We ran DFT-HSE06 on a vacancy on the Ga site near the interface of Al$_2$O$_3$ and As-terminated In$_{0.5}$Ga$_{0.5}$As (001) (interface 1 (Al$_2$O$_3$ on the upper As-terminated (001) face of In$_{0.5}$Ga$_{0.5}$As), 2.4 Å into In$_{0.5}$Ga$_{0.5}$As, bonded to 4 As) (remark: one site in one model; the defect moves or rebonds away from this site; includes a wider rearrangement of the stack; not converged with the cell's size; this method missed its lab check; includes rebonding) and found that its offset ΔQ of the potential energy minima in the configuration coordinate diagram, +1/-1 is 37.7 amu^½ Å.